Computed values

* LaNiGa2 [No. 65], at the r2SCAN equilibrium geometry, lattice constants ordered a < c < b: LAK product of bulk resistivity and electron mean free path for current along a, with constant mean free path 11.2 ×10⁻¹⁶ Ω m², product of bulk resistivity and electron mean free path for current along b, with constant mean free path 54.2 ×10⁻¹⁶ Ω m², product of bulk resistivity and electron mean free path for current along c, with constant mean free path 9.39 ×10⁻¹⁶ Ω m², resistivity-mean free path product ρλ in the constant-λ approximation (from the orientationally averaged conductivity) 14.0 ×10⁻¹⁶ Ω m²
* SrPdIn4 [No. 63], at the r2SCAN equilibrium geometry, lattice constants ordered a < c < b: DFT-HSE06 product of bulk resistivity and electron mean free path for current along a, with constant mean free path 12.8 ×10⁻¹⁶ Ω m², product of bulk resistivity and electron mean free path for current along b, with constant mean free path 22.3 ×10⁻¹⁶ Ω m², product of bulk resistivity and electron mean free path for current along c, with constant mean free path 18.6 ×10⁻¹⁶ Ω m², resistivity-mean free path product ρλ in the constant-λ approximation (from the orientationally averaged conductivity) 17.0 ×10⁻¹⁶ Ω m²
* CsCl-type PdIn: DFT-HSE06 (remark: not checked against measurements) product of bulk resistivity and electron mean free path, ρ₀λ, for constant mean free path 9.11 ×10⁻¹⁶ Ω m²
* BaNi2Si2 [Cmcm], r2SCAN structure, axes b < a < c: DFT-PBEsol product of bulk resistivity and electron mean free path for current along a, with constant mean free path 26.4 ×10⁻¹⁶ Ω m², product of bulk resistivity and electron mean free path for current along b, with constant mean free path 22.9 ×10⁻¹⁶ Ω m², product of bulk resistivity and electron mean free path for current along c, with constant mean free path 22.5 ×10⁻¹⁶ Ω m², resistivity-mean free path product ρλ in the constant-λ approximation (from the orientationally averaged conductivity) 23.8 ×10⁻¹⁶ Ω m²
* stumpflite (PtSb), r2SCAN-relaxed structure: DFT-r2SCAN product of bulk resistivity and electron mean free path for current along a, with constant mean free path 10.7 ×10⁻¹⁶ Ω m², product of bulk resistivity and electron mean free path for current along c, with constant mean free path 11.0 ×10⁻¹⁶ Ω m², resistivity-mean free path product ρλ in the constant-λ approximation (from the orientationally averaged conductivity) 10.8 ×10⁻¹⁶ Ω m²
* YRh2B2C [No. 139], r2SCAN-relaxed structure: LAK product of bulk resistivity and electron mean free path for current along a, with constant mean free path 13.1 ×10⁻¹⁶ Ω m², product of bulk resistivity and electron mean free path for current along c, with constant mean free path 15.9 ×10⁻¹⁶ Ω m², resistivity-mean free path product ρλ in the constant-λ approximation (from the orientationally averaged conductivity) 13.9 ×10⁻¹⁶ Ω m²
* L12 LaPd3 [Pm-3m], r2SCAN structure: LAK product of bulk resistivity and electron mean free path, ρ₀λ, for constant mean free path 18.9 ×10⁻¹⁶ Ω m²
* Ti2TlC [No. 194], r2SCAN-relaxed structure: r²SCAN + SOC product of bulk resistivity and electron mean free path for current along a, with constant mean free path 15.3 ×10⁻¹⁶ Ω m², product of bulk resistivity and electron mean free path for current along c, with constant mean free path 78.4 ×10⁻¹⁶ Ω m², resistivity-mean free path product ρλ in the constant-λ approximation (from the orientationally averaged conductivity) 21.0 ×10⁻¹⁶ Ω m²